DFT results

- ordered Cd$_{0.2}$Hg$_{0.2}$Zn$_{0.6}$S (Pm): DFT-LDA (remark: doubtful: it includes the strain energy of another functional's geometry) energy of mixing from Hg2Zn3S5 and Cd2Zn3S5 in the R3m structure -3.723 meV/atom